Calculated properties

| Formula | Space group | Theory | Result |
|---|---|---|---|
| monoclinic Gd2Ag2SeS3 | Cm, No. 8 | r2SCAN shifted to the HSE06 gap | static index of refraction (electronic only) 2.64; electronic contribution to the dielectric constant 6.99; RI at 589 nm 2.90; zero-frequency electronic birefringence Δn(0) 0.100; birefringence Δn at 589 nm 0.100; optical absorption edge at 1 μm⁻¹ (direct transitions only) 2.57 eV |
| tetragonal Ba2MgAg4Ga3 | P-4m2, No. 115 | r2SCAN meta-GGA | average Bader volume per Ba atom 27.4 Å3; average Bader volume per Mg atom 9.2 Å3; average Bader volume per Ag atom 27.4 Å3; average Bader volume per Ga atom 22.2 Å3 |